DFT results

Na2ThAs2 (P-3m1), (10-11) surface, 13.7 Å film / DFT-HSE06 / valence band maximum below the vacuum level: 4.7 eV
sodium tin bromide, 2D slab / HISS+SOC / valence band maximum below the vacuum level: 7.0 eV
ordered Ge0.25Si0.75 (110) surface (I-42d, tetragonal), 3.9 Å slab, dangling bonds saturated with H / DFT-PBEsol / valence band maximum below the vacuum level: 5.0 eV
Sr4CaS5 (I4/mmm), (100) surface, 6.3 Å film / DFT-HSE06 / valence band maximum below the vacuum level: 4.3 eV
SnPt3S8, neutral Pt-on-S antisite (site 1 of 4) in a sheet, 36-atom cell / DFT-r2SCAN (remark: doubtful) / valence band maximum below the vacuum level: 6.5 eV
Ga3PAs2 (100) surface (C2, monoclinic), 5.9 Å thick layer / DFT-r2SCAN / valence band maximum below the vacuum level: 5.3 eV
potassium hexafluoroarsenate (001) surface (C2/m, monoclinic), 8.4 Å thick layer / DFT (LDA) / valence band maximum below the vacuum level: 10.2 eV
MgZrO3 (R-3), (10-11) surface, 8.8 Å film / HISS / valence band maximum below the vacuum level: 8.0 eV
BeCdSe2 (Pmn21), (100) surface, 7.8 Å film / HISS / valence band maximum below the vacuum level: 6.8 eV
lanthanum sulfide (010) surface (C2/m, monoclinic), 18.9 Å thick layer / DFT-r2SCAN / valence band maximum below the vacuum level: 5.1 eV
ordered Mg0.5Zn0.5S (010) surface (Pnma, orthorhombic), 5.5 Å thick layer / DFT-PBEsol / valence band maximum below the vacuum level: 5.6 eV
barium chromate (100) surface (Pnma, orthorhombic), 13.5 Å thick layer / DFT-HSE06 / valence band maximum below the vacuum level: 6.7 eV
In2TeS, sheet / rev-vdW-DF2 (remark: doubtful) / valence band maximum below the vacuum level: 5.8 eV
ordered WS1.4Se0.6, 2D slab / DFT-HSE06 (remark: doubtful) / valence band maximum below the vacuum level: 5.8 eV
WMnAl2O8 (010) surface (Cmmm, orthorhombic), 9.7 Å thick layer / HISS / valence band maximum below the vacuum level: 8.8 eV
RhSrO6I (11-20) surface (P312, trigonal), 5.2 Å thick layer / DFT-r2SCAN / valence band maximum below the vacuum level: 5.8 eV
ordered CdSe0.5Te0.5 (110) surface (I-42d, tetragonal), 4.4 Å thick layer / TASK / valence band maximum below the vacuum level: 5.8 eV
HgCd2O3 (11-20) surface (R-3m, rhombohedral), 3.4 Å thick layer / DFT-r2SCAN / valence band maximum below the vacuum level: 5.6 eV
SnCa3Se4 (110) surface (P4/mmm, tetragonal), 14.7 Å thick layer / DFT-PBEsol / valence band maximum below the vacuum level: 3.8 eV
cadmium iodide (P-3m1, trigonal), 2D slab, 4 ML / mBEEF / valence band maximum below the vacuum level: 6.9 eV
Sr3As2 (Immm), (100) surface, 9.1 Å film / HISS+SOC / valence band maximum below the vacuum level: 3.0 eV
HgCu2SiSSe3 (010) surface (Cm, monoclinic), 12.0 Å thick layer / DFT-r2SCAN / valence band maximum below the vacuum level: 5.6 eV
VCs2OF5 (100) surface (I4mm, tetragonal), 9.3 Å thick layer / DFT-r2SCAN / valence band maximum below the vacuum level: 7.9 eV
GaB2As2Sb (100) surface (Imm2, orthorhombic), 3.5 Å thick layer / DFT-PBEsol / valence band maximum below the vacuum level: 5.0 eV